{"compound": "trigonal MnNaRb₂H₆ (112̄0) surface", "space_group": "P3̄m1, trigonal", "system": "11.9 Å slab", "method": "hybrid DFT (HSE06)", "ionization potential [eV]": 3.2}